Calculated properties

PET-OMAD-S (machine-learned potential) gives As1 Bi1 Li2 Mg2 (space group P4̄m2, tetragonal) a Θ_D (elastic) of 294.1 K.